Compound & Space group & Theory & Result \\
\hline
CuLaCs$_2$Cl$_6$ & #225 & r2SCAN+rVV10 & highest-frequency Cl NQR line 4.53 MHz \\
AgRbB$_2$Br$_8$ & #148 & r2SCAN+rVV10 & highest-frequency B NQR line 0.063 MHz \\